Crystal; Theory; Remark; Result
bond scission of adsorbed SiCl4 that gives SiCl3* and Cl* on molybdenum (321); optB88-vdW//rev-vdW-DF2; "the same calculation in rev-vdW-DF2 missed its lab check; further bonds break past the saddle"; "activation barrier from the adsorbed reactant 0.02 eV; energy of the transition state relative to the gas-phase reactant -0.84 eV"
reaction H2* → 2 H* on Mo/Si-terminated tetragonal MoSi2(110); optB88-vdW//rev-vdW-DF2; the same calculation in rev-vdW-DF2 missed its lab check; "activation barrier from the adsorbed reactant 0.32 eV; energy of the transition state relative to the gas-phase reactant -0.23 eV"
reaction Ti(NH3)Cp2* → TiCp2* + NH3* on N/Ti-terminated TiN(100); RPBE//rev-vdW-DF2; "the barrier may be far too high, as the path may not begin at the reactant's lowest pose; the top lies below the separated reactants or products"; activation barrier from the adsorbed reactant -0.22 eV
dissociation of adsorbed CH2CNCH2 into adsorbed CH2NC and CH2 on the Si-terminated CoSi2(111) surface; RPBE//rev-vdW-DF2; -; activation barrier from the adsorbed reactant 0.63 eV